When NaBiS2 [R3m] is calculated with PET-OMat-S (machine-learned potential), the formation energy from the elements is -0.72 eV/atom.
When Ca2ScTaO6 [P4/mmm, no. 123] is calculated with PBEsol, the computed Eg^dir is 1.929 eV.
When CsK2Cu3C6 [C2/m] is calculated with MACE-MPA-0 (machine-learned potential), the B0 is 36 GPa.
We ran r2SCAN+D3(BJ) on C8H21NO4Se [P-1] (on the lattice of C8H21NO4S) and found that its computed electronic band gap is 4.50 eV.
We ran PBEsol+SOC on ScCu5Sb [P4/mmm, no. 123] and found that its density of states N(E) averaged over approximately EF ± 0.2 eV is 0.470 states/eV per atom.
When Au2Al [P63/mmc, no. 194] is calculated with PBEsol, the density of states N(E) averaged over approximately EF ± 0.2 eV is 0.226 states/eV per atom.
When NbCu2CoAl2 [Pmma] (on the lattice of NbRu2CoAl2) is calculated with r²SCAN, the net magnetic moment μ is 0.11 Bohr magnetons per atom.
We ran PBEsol on Ti3PtB4 [Pmmm, no. 47] and found that its cell volume per atom is 10.1 Å³ per atom.